Calculated properties

| Crystal | Symmetry | Case | Functional | Remark | Result |
|---|---|---|---|---|---|
| monoclinic Ge5Si7C4 | Pm | -1% [001] uniaxial strain | MACE-MPA-0 (machine-learned potential) | - | E(ε) − E(0) 0.504 meV per atom; longitudinal stress in uniaxial tension (+) or compression (−) -1.026 GPa |
| rhombohedral Zr5Si4 | R-3m | under biaxial strain of +1.5% in the (0001) plane | r²SCAN | doubtful | E(ε) − E(0) 2.899 meV per atom |